formula & symmetry & functional & remark & E_form [eV atom⁻¹] & lab value \\
\hline
fluorite CdF2 & Fm-3m, #225 & DFT (LDA) & - & -2.4 & formation enthalpy = -700.9 kJ/mol \\
AuCl3 & P21/c, #14 & revPBE & it relaxed far from the starting structure & -0.3 & formation enthalpy = -115.1 kJ/mol (298 K) \\